DFT results

Crystal, Space group, System, Method, Perpendicular strain ε⊥ at an in-plane biaxial strain of 6.5% [%], Perpendicular strain ε⊥ at an in-plane biaxial strain of 7% [%], Perpendicular strain ε⊥ at an in-plane biaxial strain of 8% [%], Perpendicular strain ε⊥ at an in-plane biaxial strain of 10% [%], Perpendicular strain ε⊥ at an in-plane biaxial strain of 12% [%], Perpendicular strain ε⊥ at an in-plane biaxial strain of 14% [%]
SiO2, P3121, "α-quartz structure, in biaxial tension in (11-20), equal strains in the plane, free along its normal", r2SCAN, -1.0, -1.5, -2.4, -4.4, -6.4, -8.4